Simulation summary

Task: estimate the r²SCAN+rVV10 result for C₂H₆N₄O in P2₁/c, monoclinic.
Answer: electron DOS effective mass 2.8 m0, effective density of states in the conduction band at 300 K 1.2e+20 cm^-3, E_CB2 − E_CB1 0.08 eV, hole mass 4.0 m0, hole density-of-states effective mass 5.6 m0 and Nv at 300 K 3.3e+20 cm^-3

Q: What does r2SCAN meta-GGA give for Y₂Ir₂Sn in Immm, orthorhombic?
A: The ħω_p (intraband, unscreened) is 3.94 eV, the lowest of the three principal unscreened plasma energies is 3.21 eV, the lowest plasmon energy is 12.69 eV, the solar absorptance αs (opaque) is 48 %, the visible light transmittance of a 10 nm film is 32 % and the hyperbolic bandwidth is 0.00 eV.